Computed values

- GdCsO2 [R-3m]: hybrid DFT (HSE06) calculated smallest direct gap 4.03 eV, calculated band gap including spin-orbit coupling 3.93 eV, crystal density 6.99 g/cm^3, energy above the convex hull of competing phases -27 meV atom⁻¹